{"formula": "In2GeSiO7", "sg": "Cm, #8", "case": "-1% biaxial strain in the (001) plane", "xc": "DFT (PBEsol)", "volume [Å³/atom]": 12.3}
{"formula": "ZnSn3O4", "sg": "I4mm", "case": "-1% uniaxial strain along [001]", "xc": "PBE+U+D3(BJ)-ATM", "volume [Å³/atom]": 17.1}